Simulation summary

Crystal, Space group, Case, Method, DOS within ~0.2 eV of EF [states/eV per atom]
TiAl₂, No. 59, "(010) face, 9.4 Å film", BLYP, 0.846
Ta₈W, No. 139, "(100) face, 19.6 Å film", PBEsol, 0.979
Ca2MgPd2, Immm, "(100) surface, 6.5 Å film", mBEEF, 0.440
ZrTiPdIn, P4mm, "(110) surface, 12.8 Å film", HSEsol, 0.612
Ag₄SnSe₅, No. 87, "(001) face, 8.2 Å film", BEEF-vdW, 0.575
ZrPd₂In, No. 123, "(110) face, 4.8 Å film", r²SCAN, 0.823
Ti₃MoNi₂, No. 123, "(110) face, 6.6 Å film", PBEsol, 1.288
VAgAl₂, No. 123, "(110) face, 7.8 Å film", vdW-DF-C09, 0.581